According to r²SCAN, ScB$_3$C$_3$ in P6$_3$/mcm, #193 has a net magnetization of 0.00 Bohr magnetons per atom.
At the r²SCAN level, the W-Mn-Ir compound WMnIr$_6$ in P$\bar{6}$m2, #187 shows a net magnetization of 0.00 Bohr magnetons per atom.